| Compound | Symmetry | System | Functional | Ionisation energy [eV] | experimental value |
|---|---|---|---|---|---|
| monoclinic Sc<sub>2</sub>Zr<sub>2</sub>O<sub>7</sub> | C2/m | (110) face, thickness t = 10.6 Å | mTASK | 6.82 | - |
| monoclinic Ga<sub>4</sub>AlP<sub>3</sub>Sb<sub>2</sub> | Cm | (010) face, thickness t = 4.0 Å | LDA | 5.45 | - |
| YSiO | R-3m | (11-20) surface, 7.5 Å film | r2SCAN | 3.65 | - |
| trigonal copper(I) iodide | P-3m1 | isolated sheet, 3 monolayers | rVV10 | 4.91 | CuI (F-43m): ionisation energy = 5.2 eV |